Calculated properties

According to WC, W4Nb3Ta (space group I4mm, No. 107) (remark: doubtful: it includes the strain energy of another functional's geometry) has a mixing enthalpy with respect to P4/nmm NbW and P4/nmm TaW of -0.521 meV per atom.